Within PET-OMat-S (machine-learned potential), a two-dimensional (2D) nanosheet of W₂Mo₂SeS₃Te₄ is found to have a mixing enthalpy ΔH_mix with respect to WMoS₂Te₂ and WMoSe₂Te₂ in the same 2D structure of -0.458 meV atom⁻¹.
Within Stillinger-Weber (force field), a two-dimensional (2D) nanosheet of W₂Mo₂Se₃STe₄ is found to have a mixing enthalpy ΔH_mix with respect to WMoS₂Te₂ and WMoSe₂Te₂ in the same 2D structure of 1.065 meV atom⁻¹.